Simulation summary

Fe8Co7Ni in Pm-3m, (110) surface; r²SCAN; surface energy γ: 2.53 J m⁻²
tetragonal Au1 In1 Sn2 Te8 Zn2 in No. 81, temperature: 600, bands: hse06, carriers: electrons, doping: 19; AMSET without the carriers' screening of phonons (r2SCAN's bands fitted to HSE06's, with spin-orbit coupling); S (AMSET, ne = 10¹⁹ cm⁻³, T = 600 K): -362 uV/K; AMSET power factor at 600 K and optimal electron doping: 23.5 μW/(cm K²); AMSET power factor at 600 K and optimal electron doping along the most favourable axis: 32.1 μW/(cm K²); ratio of the maximum n-type power factor along the best axis to the worst-axis power factor at the same carrier concentration (AMSET, 600 K): 4.7; peak dimensionless figure of merit for electron carriers at 600 K with an assumed phonon thermal conductivity κph: 0.93
KIrTe2 in R-3m, carriers: electrons; PBEsol, with HSE06's band energies; electron mobility along the highest-mobility axis (full matrix elements): 710 cm²/(V s); μn in the basal plane of a hexagonal, trigonal or tetragonal structure: 710 cm²/(V s); electron mobility along [001] (tetragonal) or [0001] (trigonal or hexagonal): 190 cm²/(V s); electron mobility weighted by the density-of-states effective mass to the power 3/2: 540 cm²/(V s); electron momentum relaxation time: 91 fs; n-type Seebeck coefficient magnitude predicted by that model for 10¹⁸ carriers/cm³: 430 uV/K
Ga4Si3P3N13 in P-43n, (221) surface; r²SCAN (remark: perhaps lowered by a distortion); surface energy γ: 2.29 J m⁻²
ZnMnS2 in I-42d; r²SCAN; total magnetic moment per atom: 0.00 μB per atom
trigonal As2 Li3 Y1 in No. 164, (01-12) face; r²SCAN; surface energy γ: 0.77 J m⁻²
trigonal Cd2 Li4 P2 Se1 in No. 164; r2SCAN+D4; incompressibility: 48 GPa
tetragonal In1 Nb4 Zr2 in No. 139; PBEsol; ωln: 13.0 meV; London magnetic penetration depth of the defect-free crystal: 58 nm; clean-limit coherence length: 24 nm; relative width of the superconducting gap distribution on the Fermi surface: 38 %; electron–phonon coupling constant times mean square phonon energy: 266 meV²
hexagonal Ba3 O9 Y4 in No. 182, (10-12) face; r²SCAN (remark: may be polar); surface energy γ: 1.17 J m⁻²
CoRuPS in Pmn21; Meep, on r2SCAN; polarization extinction ratio (PER) of the wire grid at 193 nm: 24.6 dB; transmittance of the wire-grid polariser at a wavelength of 193 nm: 30 %
cubic Hf3 Ru4 Ti1 in No. 229; r²SCAN; incompressibility: 212 GPa
Ba4In2Se5 in R-3m; r²SCAN; mean atomic volume: 34.5 A^3/atom